Calculated properties

| Crystal | Space group | System | Method | Remark | Surface formation energy [J m⁻²] |
|---|---|---|---|---|---|
| rhombohedral Al2NiSr(11-20) | R3m, no. 160 | 10.5 Å thick film | HSE06 | doubtful: it includes the strain energy of another functional's geometry | 1.00 |
| hexagonal GaCu3Ca2(10-10) | P63/mmc, no. 194 | 9.2 Å thick film | HSE06 | doubtful: it includes the strain energy of another functional's geometry | 0.70 |
| orthorhombic PdRbCsSe2(100) | Imm2, no. 44 | 7.6 Å thick film | r2SCAN | - | 0.59 |
| cubic MoW2Ta(110) | Fm-3m, no. 225 | 6.7 Å thick film | PET-OMAD-S (machine-learned potential) | - | 3.25 |
| TiRh2Al3 | P4/mmm | (110) surface, 6.2 Å film | r2SCAN | - | 1.99 |
| trigonal NiPd2Sc3(10-10) | P-3m1, no. 164 | 11.8 Å thick film | SevenNet-0 (machine-learned potential) | - | 1.12 |
| tetragonal CsF2(001) | I4/mmm, no. 139 | 14.2 Å thick film | r2SCAN | - | 0.10 |
| tetragonal Zn4Pt2La(100) | P42/mnm, no. 136 | 11.3 Å thick film | WC | doubtful: it includes the strain energy of another functional's geometry | 1.97 |
| monoclinic Mo5Ti3(010) | C2/m, no. 12 | 6.7 Å thick film | EAM (force field) | - | 1.86 |
| hexagonal AlAgY(11-20) | P-6m2, no. 187 | 6.9 Å thick film | HSE12s | doubtful: it includes the strain energy of another functional's geometry | 1.29 |
| MnFeAs | P-62m | (10-10) surface, 5.4 Å film | PBEsol | - | 1.94 |
| orthorhombic In3Rh2Ir(010) | Cmmm, no. 65 | 6.6 Å thick film | HSE06 | doubtful: it includes the strain energy of another functional's geometry | 1.42 |
| tetragonal Ti5Se4(110) | I4/m, no. 87 | 6.8 Å thick film | HSE03 | doubtful: it includes the strain energy of another functional's geometry | 0.52 |
| AlB2-type TaB2 | P6/mmm | (10-11) surface, 8.3 Å film | HISS | doubtful: it includes the strain energy of another functional's geometry | 1.73 |
| cubic CuAu(110) | Pm-3m, no. 221 | 10.8 Å thick film | OFR2 | doubtful: it includes the strain energy of another functional's geometry | 1.20 |
| monoclinic SnPd5(100) | C2/m, no. 12 | 16.5 Å thick film | HSEsol | doubtful: it includes the strain energy of another functional's geometry | 1.66 |